Calculated properties

With harmonic transition-state theory on RPBE//rev-vdW-DF2, we obtain for the surface reaction CH3CH(CH3)OH* → CH3CH(CH2)OH* + H* over Rh(111) at a Me-amd coverage of 2.5 per nm² (1.57 nm² cell, Me-amd: N,N'-dimethylacetamidinate) (remark: may be too fast, as any rise to the separated fragments isn't counted; the reactant is unbound in this method, so this means little) a log₁₀ of the forward rate constant k_f (s⁻¹) at 200 °C of 0.1, a log₁₀ of the forward rate constant k_f (s⁻¹) at 300 °C of 2.2 and a log₁₀ of the forward rate constant k_f (s⁻¹) at 400 °C of 3.6. Calculations on the surface reaction MoCl4(ads) + H(ads) → MoCl3(ads) + HCl(ads) on Mo(321) bearing 10.8 preadsorbed H per nm² (1.11 nm² surface supercell) with harmonic transition-state theory on RPBE//rev-vdW-DF2 (remark: an adsorbed state may be short-lived; it may split as it lands; the layer rearranges into a higher form than its reference, and a lower one may exist; only an estimate, as no saddle converged; may be too fast, as any rise to the separated fragments isn't counted) yield a log10 of the forward reaction rate per site in s⁻¹ at unit coverages and 200 °C of -4.6, a log10 of the forward reaction rate per site in s⁻¹ at unit coverages and 300 °C of -1.2 and a log10 of the forward reaction rate per site in s⁻¹ at unit coverages and 400 °C of 1.2. Calculations on the surface reaction H2O* → OH* + H* over Ru(0001) at a Me-amd coverage of 3.1 per nm² (1.59 nm² cell, Me-amd: N,N'-dimethylacetamidinate) with harmonic transition-state theory on optB88-vdW//rev-vdW-DF2 (remark: the same calculation in rev-vdW-DF2 missed its lab check on clean surfaces' barriers) yield a log₁₀ of the forward rate constant k_f (s⁻¹) at 200 °C of 9.6, a log₁₀ of the forward rate constant k_f (s⁻¹) at 300 °C of 10.2, a log₁₀ of the forward rate constant k_f (s⁻¹) at 400 °C of 10.6 and a 300 °C reverse rate constant per site at unit coverages, log10(k/s⁻¹) of 5.4. Calculations on the reaction Ir(CH2CHCH2)(CO)3* → Ir(CH2CHCH2)(CO)2* + CO* on Ir(211) precovered with 7.7 CO per nm² (1.82 nm² cell) with harmonic transition-state theory on optB88-vdW//rev-vdW-DF2 (remark: the same calculation in rev-vdW-DF2 missed its lab check on clean surfaces' barriers; an adsorbed state may be short-lived; it may split as it lands; may be too fast, as any rise to the separated fragments isn't counted) yield a log₁₀ of the forward rate constant k_f (s⁻¹) at 200 °C of 12.2, a log₁₀ of the forward rate constant k_f (s⁻¹) at 300 °C of 12.3 and a log₁₀ of the forward rate constant k_f (s⁻¹) at 400 °C of 12.4. Calculations on AlH3Cl* dissociation to AlH3* + Cl* on the RuAl(110) surface exposing both Al and Ru with harmonic transition-state theory on optB88-vdW//rev-vdW-DF2 (remark: the same calculation in rev-vdW-DF2 missed its lab check on barriers; the saddle is mainly another motion than the bond's breaking) yield a log₁₀ of the forward rate constant k_f (s⁻¹) at 200 °C of 11.9, a log₁₀ of the forward rate constant k_f (s⁻¹) at 300 °C of 12.0, a log₁₀ of the forward rate constant k_f (s⁻¹) at 400 °C of 12.1 and a 300 °C reverse rate constant per site at unit coverages, log10(k/s⁻¹) of 8.9.